Calculated properties

Compound & Case & Method & Remark & ⁶⁷Zn isotropic hf coupling [MHz] & Zinc-67 principal hyperfine parameter A of smallest magnitude [MHz] & Principal ⁶⁷Zn hyperfine coupling constant of intermediate magnitude [MHz] & Zinc-67 principal hyperfine parameter A of largest magnitude [MHz] \\
\hline
amorphous InGaZnO$_{4}$ with a low mass density of 5.53 g cm⁻³ & Zn atom (neighbours O at 1.85, 1.97 and 2.02 Å; nearest metal Zn at 2.97 Å; 4.24 Å from the defect) at an O vacancy holding one H (charge 0; as H on metal; the missing O was bonded to 1 In and 2 Ga; nearest metals Ga at 1.7 Å, In at 2.3 Å, Ga at 2.5 Å, Ga at 3.5 Å and Zn at 3.6 Å) & r²SCAN & not checked against measurements; a learned potential made the glass; it may ionize in a larger cell; the isotropic part lacks core polarization; this form is never the stable one in HSE06 & 121 & 112 & 115 & 134 \\